a free-standing (100) film of 6 cation layers cut from polar orthorhombic (Pca21) Hf0.5Zr0.5O2, polar axis c, Hf and Zr in alternate planes, with 2 × (O replaced by NH) on each face per 26 Å² cell
functional: PBEsol on r²SCAN+rVV10 geometries
remark: not checked against measurements; sensitive to the arrangement of H
vacuum level offset ΔE_vac (positive polar face minus negative polar face): -0.15 eV

a free-standing (001) film of 6 cation layers cut from polar orthorhombic (Pca21) ZrO2, polar axis c, at -3% biaxial strain, with 1 × (OH⁻ added on the positive face and H⁺ added on the negative face) per 25 Å² cell
functional: r²SCAN on r²SCAN+rVV10 geometries
remark: not checked against measurements; sensitive to the arrangement of H
vacuum level offset ΔE_vac (positive polar face minus negative polar face): -0.77 eV